First-principles data

Compound & Symmetry & Case & Method & Cell length a [Å] & Unit-cell parameter b [Å] & Cell parameter along the c axis [Å] & Density ρ [g/cm^3] & Average nearest-neighbor distance [Å] & Shortest bond length from Na to its first coordination sphere [Å] \\
\hline
monoclinic AgNa$_2$S$_6$Tl$_3$ & C2/m, #12 & +1.5% biaxial strain in the (001) plane & HSE06 hybrid DFT & 6.914 & 11.75 & 6.906 & 5.997 & 2.697 & 2.844 \\